Computed values

Compound	Space group	System	Functional	Result
La2Si	P-62m, hexagonal	(0001) surface	r²SCAN	surface energy σ 0.83 J m⁻²
Zr3SiB5	P-3m1	-	r²SCAN	cell volume per atom 11.6 A^3/atom
RuGe20Te2	P-3m1, trigonal	-	r2SCANh	calculated minimum vertical gap between the valence and conduction bands 0.44 eV; density 5.66 g/cm3; decomposition energy (negative if stable) 37 meV atom⁻¹
Zn5Ga16Sn3Sb24	P2	-	r²SCAN	modulus of rigidity (G) 28 GPa; Young's modulus 70 GPa
Cs5BC5	C222_1, orthorhombic	-	HSE06	calculated VBM–CBM gap 0.00 eV
BaPdO2	Pnma, orthorhombic	-	r²SCAN	net spin moment 0.00 μB/atom
La3NiGeS7	P1, triclinic	-	r²SCAN	net spin moment 0.00 μB/atom
Ca2Ir2In	Immm, orthorhombic	-	r²SCAN	bulk modulus B 90 GPa
Cs2Hf12N15	C2/m	-	r²SCAN	E_form -1.73 eV atom⁻¹
Ca7Cd4As4Te5	R-3m, rhombohedral	-	r2SCAN+rVV10	net spin moment 0.00 μB/atom
Na6Ag4Mg5Si5O20	Pc, monoclinic	-	r2SCAN+rVV10	modulus of rigidity (G) 36 GPa; Young's modulus 95 GPa
NbMoS	P4/nmm, tetragonal	-	r2SCAN+rVV10	barrier height for layer gliding 11.28 meV/Å²; interlayer sliding barrier (at the harder gap if there are two) 11.28 meV/Å²